First-principles data

When GeTaCSn [P3m1, trigonal] is calculated with r2SCAN (remark: doubtful: it includes the strain energy of another functional's geometry), the ΔEf is 0.57 eV/atom.